Simulation summary

melt-quenched amorphous InGaZnO4 (quench rate 3 K/ps), O atom (bonded to 1 In, 1 Ga and 1 Zn at 1.87 to 2.06 Å), defect-free quenched configuration #3 / r²SCAN with semicore states (remark: such values missed their lab check; a learned potential made the glass) / ¹⁷O QCC (C_Q): 4.36 MHz